Computed values

Formula  Space group  experiment  Functional  Formation energy [eV per atom]
tetragonal dilithium tetraborate  I4₁cd, #110  formation enthalpy = -804 kcal/mol (298 K)  HSE06  -2.53
Pt4Cu5Al  P4/m  -  r2SCAN  -0.38
Ni2In-type rubidium sulphide  -  Rb2S (Fm-3m): formation enthalpy = -83.2 kcal/mol (298 K)  r²SCAN+rVV10  -1.20
tetragonal CuMg₂GaS₄  I4̄, #82  -  r²SCAN+rVV10  -1.16
tetragonal Os₃Al₅  P4/mmm, #123  -  r2SCAN  -0.59
orthorhombic LaLu₂BiO₆  Pmn2₁, #31  -  r2SCAN  -3.15
monoclinic K₂BaFeS₄  C2, #5  -  r2SCAN  -1.25
tetragonal strontium tungstate  I4₁/amd, #141  SrWO4 (I41/a): formation enthalpy = -1635 kJ/mol (298 K)  HSE06  -2.66
monoclinic NaVSiO₅  Cc, #9  -  r2SCAN  -2.63
hexagonal Ba₃ZrTe₅  P6₃/mcm, #193  -  PBE  -1.45
hexagonal NaLiCo₂O₄  P6₃/mmc, #194  -  r²SCAN+rVV10  -1.70
tetragonal Ti₄TaSi₃  I4/mcm, #140  -  PBE  -0.70
monoclinic Mn₃NiP₄  Pm, #6  -  PBE  -0.60
rhombohedral Hf₃As₂Te₂  R3̄m, #166  -  r²SCAN+rVV10  -1.06
triclinic BiMn₄O₃(SeO₃)₃  P1, #1  -  r²SCAN+U  -1.44
CsAu3S2  Cmcm  -  r²SCAN+rVV10  -0.48
tetragonal WTeBr₄  I4, #79  -  r²SCAN+rVV10  -0.39
tetragonal Li₅Fe₄As₄  P4mm, #99  -  r2SCAN  -0.41
UCuSn  P63/mmc  -  r2SCAN  -0.20
rhombohedral zinc phosphorus triselenide  R3̄, #148  -  r2SCAN  -0.39
cubic LiSr₂BrO₆  Fm3̄m, #225  -  r2SCAN  -1.61
hexagonal iridium diboride  P6₃/mmc, #194  -  r2SCAN  -0.06
Cs2CaHfTe4  I-42m  -  r²SCAN+rVV10  -1.30
orthorhombic SrNi₂Si  Pmmn, #59  -  r2SCAN  -0.51